compound & symmetry & case & method & remark & ΔE$_{sub}$ [eV] \\
\hline
monoclinic As$_2$BaO$_6$ & C2/c & P dopant on an As site (P$_{\mathrm{As}}$) (6-fold site), 1 in every 8 substituted & MACE-MPA-0+D3(BJ) (machine-learned potential) & - & -2.09 \\
rhombohedral C$_4$Nb$_3$Zr & R-3m & B dopant on a C site (B$_{\mathrm{C}}$) (next to 3 Nb and 3 Zr), 1 in every 16 substituted & DFT (PBEsol) & - & 0.54 \\
Hf3ZrSe3Te5 & P3m1 & I substituting for Te (site 1 of 5), 1 in 20 & PET-MAD-S 1.6 (machine-learned potential) & doubtful: it includes the strain energy of another functional's geometry & -0.41 \\
full-Heusler HfNi$_2$Sn & - & Ta dopant on a Hf site (Ta$_{\mathrm{Hf}}$), 1 in every 8 substituted & PET-MAD-S 1.6 (machine-learned potential) & - & 1.14 \\
cubic CrFe$_4$Ir & F-43m & Rh dopant on an Ir site (Rh$_{\mathrm{Ir}}$), 1 in every 4 substituted & hybrid DFT (HSE06) & - & -0.03 \\
monoclinic wolframite-type CuWO4 & P2/c & Y substituting for W, 1 in 4 & DFT (PBEsol) & not the ground state; doubtful: two programs disagree under PBEsol & 0.50 \\
triclinic Ni$_2$ScZn$_{10}$ & P-1 & Co dopant on a Ni site (Co$_{\mathrm{Ni}}$), 1 in every 4 substituted & MACE-MPA-0 (machine-learned potential) & - & 0.50 \\
InGaSe2 & P-6m2 & Cl substituting for Se (site 2 of 4), 1 in 24 & PET-OMat-S+D3(BJ) (machine-learned potential) & - & -0.06 \\